DFT results

At the SevenNet-l3i5 (machine-learned potential) level, Sn3SiO8 (No. 5) shows a K0 of 105 GPa.
At the GFN1-xTB (tight binding) level, GeSi4C5 (No. 160) shows a computed energy gap of 2.33 eV.